r2SCAN with HSE06 band edges predicts that Cu in an interstitial position in bixbyite Dy2O3 (growth conditions chosen to minimise the dopant's formation energy, Cu chemical potential 0 eV referenced to the element) (remark: a lower state may be missing; the guest's 4f shell is frozen; not checked against measurements) has a formation energy (charge +1, Fermi level at VBM) of -0.68 eV.

r2SCAN with HSE06 band edges predicts that F in an interstitial position in ordered Mg0.5Zn0.5O in Pmc21 (ordered alloy, under the most favorable growth conditions for the defect, Δμ_F = -3.34 eV relative to the elemental phase) (remark: a lower state may be missing; the guest may have taken a host atom's site; the host itself is unstable; the chemical potentials are unsure; not checked against measurements) has a formation energy (charge +1, Fermi level at VBM) of 1.36 eV.